ordered In0.5Ga0.5AlO3 [R3, No. 146], +2% uniaxial strain along [0001]
functional: r2SCAN+D3(BJ)
volume: 9.8 Å³ per atom

Bi2RuGaO6 [P4/mmm, No. 123], at 8 GPa
functional: PBE+U
density of states within about 0.2 eV of the Fermi level: 0.342 states/eV per atom
spin polarisation near the Fermi level: -16.66 %
largest spin moment on one atom: 0.762 μB

Co3Cu2 [Immm, No. 71]
functional: LDA
formation energy: 0.15 eV per atom

HfNbTi2O8 [Pm, No. 6], +3.6% shear strain between [100] and [010]
functional: PBE
magnetic moment: 0.06 μB per atom

Pb2ZrGeN4 [Cm, No. 8], -2% biaxial strain in the (100) plane
functional: PBEsol
volume: 15.9 Å³ per atom

NaMgHBr2 [P2/m, No. 10]
functional: SevenNet-0+D3(BJ) (machine-learned potential)
formation energy: -1.24 eV per atom

Cd3In [Immm, No. 71], +1.6% uniaxial strain along [100]
functional: PW91
remark: doubtful
mean Fermi velocity: 11.85 10⁵ m/s

willemite-II Si3N4, -4.5% biaxial strain in the (110) plane
functional: PBEsol
electron effective mass: 0.57 electron masses
measured: Si3N4 (amorphous): electron mass 0.5 m_e (film, approximate value)